Simulation summary

## Ru2Al3 (space group I4/mmm), dissolved Si, rich limits set by the pure elements or spontaneous vacancies, ignoring other compounds
r²SCAN results
remark: this method missed its lab check
equilibrium activation energy of diffusion by Al vacancies, from its most stable site (Ru-rich): 3.17 eV
equilibrium activation energy of diffusion by Al vacancies, from its most stable site (Al-rich): 4.44 eV

## cubic ScAl (space group Pm-3m, no. 221), Bi in solid solution, rich limits set by the pure elements or spontaneous vacancies, ignoring other compounds
RPBE on r²SCAN geometries results
remark: the same calculation in r2SCAN missed its lab check; this route is in doubt
equilibrium activation energy of diffusion by Al vacancies, from its most stable site (Sc-rich): 2.41 eV
equilibrium activation energy of diffusion by Al vacancies, from its most stable site (Al-rich): 3.27 eV

## tetragonal copper dialuminide (space group I4/mcm, no. 140), K in solid solution, rich limits set by the pure elements or spontaneous vacancies, ignoring other compounds
PBEsol on r²SCAN geometries results
remark: the same calculation in r2SCAN missed its lab check
equilibrium activation energy of diffusion by Al vacancies, from its most stable site (Cu-rich): 1.82 eV
equilibrium activation energy of diffusion by Al vacancies, from its most stable site (Al-rich): 2.08 eV

## cubic ruthenium monoaluminide (space group Pm-3m, no. 221), Sb in solid solution, rich limits set by the pure elements or spontaneous vacancies, ignoring other compounds
r²SCAN results
remark: this method missed its lab check; this route is in doubt
equilibrium activation energy of diffusion by Al vacancies, from its most stable site (Ru-rich): 5.68 eV
equilibrium activation energy of diffusion by Al vacancies, from its most stable site (Al-rich): 8.06 eV

## cubic gold dialuminide (space group Fm-3m, no. 225), La in solid solution, rich limits set by the pure elements or spontaneous vacancies, ignoring other compounds
RPBE on r²SCAN geometries results
remark: the same calculation in r2SCAN missed its lab check; this route is in doubt
equilibrium activation energy of diffusion by Al vacancies, from its most stable site (Au-rich): 0.45 eV
equilibrium activation energy of diffusion by Al vacancies, from its most stable site (Al-rich): 1.08 eV

## cubic OsAl (space group Pm-3m, no. 221), Hf in solid solution, rich limits set by the pure elements or spontaneous vacancies, ignoring other compounds
optB86b-vdW on r²SCAN geometries results
remark: the same calculation in r2SCAN missed its lab check
equilibrium activation energy of diffusion by Al vacancies, from its most stable site (Os-rich): 6.18 eV
equilibrium activation energy of diffusion by Al vacancies, from its most stable site (Al-rich): 7.15 eV